DFT results

Within DFT-r2SCAN, Ba2PaZrO6 (P4/mmm) is found to have an electric field gradient V_zz at Ba of 1.44 ×10²¹ V/m², a η_Q(Ba) of 0.00, a magnitude of e²qQ/h at the Ba site of 8.22 MHz, a highest nuclear quadrupole resonance frequency of barium of 4.11 MHz, an electric field gradient V_zz at Zr of -7.41 ×10²¹ V/m² and a η_Q(Zr) of 0.00. Within DFT-r2SCAN, U2SiO8·2H2O (Fddd, No. 70) is found to have a Pugh's ductility index (B/G) of 2.05, a speed of longitudinal sound waves of 4.44 km s⁻¹, a shear-wave speed c_s of 2.41 km s⁻¹, an average acoustic velocity of 2.69 km s⁻¹, a Debye temperature T_D of 343 K and a glass limit of κ_lat of 0.95 W/m-K. Rb3RhO3 (Cmcm, No. 63) was studied in DFT-r2SCAN, where its electron band mass equals 3.30 m0. Within r²SCAN with spin–orbit coupling, orthorhombic YF3 is found to have a hole-band spin splitting of 0.00 meV, a spin-splitting coefficient α_VB of 0.00 eV Å, a spin-orbit-induced spin splitting in the conduction band of 0.00 meV and a spin-splitting coefficient α_CB of 0.00 eV Å. Ti3Ga2N (P4132) was studied in DFT-r2SCAN, where its elastic stiffness C11 equals 318 GPa, its elastic stiffness C12 equals 95.9 GPa and its elastic stiffness C44 equals 107 GPa. Y3SbSe (Pnma, No. 62) was studied in r²SCAN+rVV10, where its plasma energy ħω_p equals 1.79 eV, its Fermi velocity v_F (rms) equals 2.51 ×10⁵ m/s, its ρλ equals 40.7 ×10⁻¹⁶ Ω m², its lowest plasma frequency ω_p equals 1.23 eV, its largest principal value of ω_p equals 2.13 eV and its ρ × λ (best axis) equals 30.5 ×10⁻¹⁶ Ω m². Ba2NiPd (R3m, No. 160) was studied in r²SCAN+rVV10, where its Ba 5d partial density of states at the Fermi level per eV per Ba atom equals 0.41, its Ni 3d partial density of states at the Fermi level per eV per Ni atom equals 0.72 and its Pd 4d partial density of states at the Fermi level per eV per Pd atom equals 0.26. Hg2SnSiAs4 (I-4, No. 82) was studied in r²SCAN+rVV10, where its Pugh's ductility index (B/G) equals 2.21, its speed of longitudinal sound waves equals 3.87 km s⁻¹, its shear-wave speed c_s equals 2.06 km s⁻¹, its average acoustic velocity equals 2.30 km s⁻¹, its Debye temperature T_D equals 231 K and its glass limit of κ_lat equals 0.51 W/m-K.